Calculated properties

Compound & Space group & Functional & CIE L* & CIE a* & CIELAB b* & C* \\
\hline
Nb$_{6}$PtCu intermetallic & Pm$\bar{3}$ & r²SCAN & 84 & 2 & -3 & 3 \\
Sr$_{2}$IrZn$_{3}$Ga$_{4}$ intermetallic & P$\bar{4}$m2 & r²SCAN & 81 & 5 & 9 & 10 \\
nickel arsenide (Ni$_{3}$As) & Cmcm & r²SCAN & 81 & -1 & 7 & 7 \\
Cu$_{3}$Sn intermetallic & I4/mmm & r²SCAN & 84 & 3 & 2 & 4 \\
Mg$_{2}$Rh$_{3}$In intermetallic & Cmmm & r²SCAN & 78 & 1 & 1 & 1 \\
DyPtIn intermetallic & P$\bar{6}$2m & r²SCAN & 76 & -1 & -1 & 2 \\
W$_{2}$Ir$_{5}$Pt intermetallic & Amm2 & r²SCAN & 80 & -2 & -2 & 2 \\
Ca2AuTe & #63 & r²SCAN+rVV10 & 62 & -3 & -8 & 8 \\
TiTaVRh intermetallic & P4mm & r²SCAN & 79 & 0.00 & 6 & 6 \\
Y$_{4}$SnPS$_{2}$ & P2/m & r²SCAN & 63 & 2 & -2 & 3 \\
Y2Fe3Ru & P63/mmc & r²SCAN & 79 & 0.00 & 2 & 2 \\
La$_{6}$IrP$_{2}$S$_{3}$ & C2/m & r²SCAN+rVV10 & 60 & -5 & -7 & 8 \\
strontium palladium zinc nitride (Sr$_{2}$PdZnN) & P2$_{1}$/m & r²SCAN & 67 & -4 & 0.00 & 4 \\
TiTaNb$_{3}$ intermetallic & C2/m & r²SCAN & 76 & 3 & -1 & 3 \\
La$_{4}$SbS$_{3}$ & Pmmm & r²SCAN+rVV10 & 52 & -4 & -8 & 9 \\
Ba$_{3}$Zn$_{5}$ intermetallic & P6$_{3}$/mmc & r²SCAN & 78 & 7 & 13 & 15 \\